First-principles data

PtNiAl3, slab cut parallel to the (11-20) plane, ~8 Å thick, outermost Al replaced by Co
functional: r²SCAN
work function: 4.48 eV

Si3H, Sb on the Si site (Sb_Si) (site 2 of 3) in a sheet, 1 out of 24
functional: HSE06
remark: doubtful
work function: 3.38 eV

HfGeSe3S, free-standing 2D crystal
functional: r²SCAN+rVV10
work function: 6.20 eV

fcc Ac, (110) surface plane, film 7.8 angstroms in thickness
functional: r²SCAN
work function: 2.71 eV

B2 RuTi (Pm-3m), (110) surface, 10.8 Å film
functional: PBEsol
work function: 4.57 eV

orthorhombic YAlSi (Cmcm), (110) surface plane, film 7.4 angstroms in thickness
functional: PBEsol
work function: 3.95 eV

monoclinic WMoNi4 (C2/m), (100) surface plane, film 3.8 angstroms in thickness
functional: PBEsol
work function: 5.19 eV

tetragonal SrSi2, (100) surface plane, film 8.8 angstroms in thickness
functional: optB88-vdW
work function: 3.43 eV

HfTeS, sheet
functional: r²SCAN
work function: 4.97 eV

Ti2WSSe5, free-standing 2D crystal
functional: PBEsol
work function: 5.76 eV

orthorhombic ZrGeSi (Fdd2), (010) surface plane, film 11.4 angstroms in thickness
functional: PBEsol
work function: 3.62 eV

tetragonal Nb3B2 (P4/mbm), (100) surface plane, film 6.2 angstroms in thickness
functional: PBEsol
work function: 3.92 eV
lab value: Nb3B2 (P4/mbm): work function 3.35 eV (extrapolated to 0 K from linear high-temperature dependence)

Mn2PdNi, slab cut parallel to the (110) plane, roughly 8 angstroms thick, using the ordered phase's crystallographic axes, outermost manganese atoms replaced by chromium
functional: PBEsol
work function: 4.60 eV

Sr2PdZnSi6 (Cm), (010) surface, 8.8 Å film
functional: WC
work function: 3.40 eV

orthorhombic WMo2 (Fmmm), (001) surface plane, film 20.0 angstroms in thickness
functional: PBEsol
work function: 4.66 eV

cubic AgCd (Pm-3m), (110) surface plane, film 14.1 angstroms in thickness
functional: PBEsol
work function: 4.42 eV